DD-RSH-CAM run on HZO [P2_1, monoclinic], substitutional Pd impurity at the Zr site (PdZr), alloy with ordered site occupancies (remark: this charge state isn't settled) finished: d_min(Pd–O), q = -1 = 2.01 Å, off-center distance of the Pd dopant, charge state -1 = 0.28 Å, d_min(Pd–O), q = -2 = 2.15 Å, off-center distance of the Pd dopant, charge state -2 = 0.25 Å, d_min(Pd–O), q = -3 = 2.13 Å, off-center distance of the Pd dopant, charge state -3 = 0.35 Å
DD-RSH-CAM run on Pb2ZrTiO6 [R3m], Pd on Zr's site (remark: this charge state isn't settled) finished: d_min(Pd–O), q = -3 = 1.98 Å, off-center distance of the Pd dopant, charge state -3 = 1.15 Å, d_min(Pd–O), q = -4 = 1.97 Å, off-center distance of the Pd dopant, charge state -4 = 1.19 Å